Computed values

formula	system	functional	remark	transition-state energy (relative to the separated reactants) [eV]	reverse barrier (from the adsorbed products) [eV]
α-cristobalite SiO2(101) with 4.9 single silanols per nm²	reaction O-Sn(NMe2)3* + OH → O-Sn(NMe2)2(OH)* + NMe2 (ligand's substitution by a radical; following O-H* + Sn(NMe2)4 → O-Sn(NMe2)3* + HNMe2; the grafted Sn is bonded to one O of the surface), 1.63 nm² cell	ωB97M-V//r2SCAN+rVV10 with a CCSD(T) cluster correction	not checked against measurements; the saddle may be that of another motion	-1.64	0.16